DFT results

formula & space group & system & method & remark & result \\
\hline
(010)-oriented In$_2$Al$_3$P$_3$As$_2$ surface & Cm, monoclinic & 6.1 Å film & r2SCAN meta-GGA & - & γ$_{surf}$ 0.85 J m⁻² \\
(001)-oriented CrNiP surface & Pnma, orthorhombic & 6.7 Å film & GGA-PBEsol & not the ground state & electronic density of states near the Fermi level (within about 0.2 eV) 0.832 states/eV per atom; spin polarisation near the Fermi level 16.92 %; largest on-site spin moment 2.736 μ_B \\
FeCoNi3 & I4mm & (110) surface, 3.5 Å film & r2SCAN+rVV10 & - & E$_{vac}$ − E$_F$ 4.77 eV \\
ScBi$_2$S$_4$Br & C2/m, monoclinic & Va$_{Bi}$ (q = 0), 48-atom cell & DD-r2SCANH & - & theoretical maximum gap around the Fermi energy 1.355 eV; theoretical E$_{LUMO}$ − E$_{HOMO}$ 1.237 eV; total spin moment m$_s$ of the cell 1 μ_B \\
LaLuS$_3$ & Pnma, orthorhombic & - & r2SCAN meta-GGA & - & theoretical band gap 2.66 eV \\
WMoS$_3$Se & P2/m, monoclinic & 2D form, 2 layers & rVV10 & - & cleaving energy 0.48 J m⁻² \\
(11-20)-oriented SrCeN$_2$ surface & R-3m, rhombohedral & 10.8 Å film & r2SCAN meta-GGA & - & average nearest-neighbour interatomic distance 2.322 Å; vertical distance between the film's topmost and bottommost nuclei 9.179 Å; minimum interatomic distance 2.209 Å \\
(11-20)-oriented Sr$_2$PtAl surface & R3m, rhombohedral & 6.5 Å film & r2SCAN meta-GGA & - & electronic density of states near the Fermi level (within about 0.2 eV) 0.793 states/eV per atom \\